Computed values

At the r2SCAN meta-GGA level, MgW6O12 [R-3] shows a bulk modulus B of 132 GPa. According to r2SCAN meta-GGA, InGa3As4 [I-42m, No. 121] has a bulk modulus B of 68 GPa. At the r2SCAN+U level, NpWO6 [P4, No. 75] shows a bulk modulus B of 69 GPa. According to r2SCAN meta-GGA, Ag2HgSiTe4 [I-4, No. 82] has a bulk modulus B of 44 GPa. According to r2SCAN meta-GGA, Hf2TiSiO8 [I-4, No. 82] has a bulk modulus B of 241 GPa. According to r2SCAN meta-GGA, Ti4BN2 [Cmcm, No. 63] has a bulk modulus B of 232 GPa. According to r2SCAN meta-GGA, SrPbHf2O6 [Pmn2_1, No. 31] has a bulk modulus B of 153 GPa. According to r2SCAN meta-GGA, BaNb3S6 [P-62m, No. 189] has a bulk modulus B of 64 GPa.